Simulation summary

Pb2Si2GeC3 (Fmm2)
functional: DFT (PBEsol)
density: 7.282 g/cc
mean nearest-neighbour distance: 2.058 Å
lattice parameter a: 6.524 Å
length of lattice vector b: 7.378 Å
unit cell dimension c: 10.98 Å
mean bond length at the Ge site for 4-fold coordination: 2.520 Å

ZnSiO3 (R3c)
functional: DFT (PBEsol)
density: 5.567 g/cc
mean nearest-neighbour distance: 1.823 Å
lattice parameter a: 4.858 Å
unit cell dimension c: 12.39 Å
mean bond length at the Si site for 6-fold coordination: 1.809 Å
expt.: ZnSiO3 (ilmenite, R-3): density = 5.253 g/cm³ (X-ray density, powder X-ray diffraction)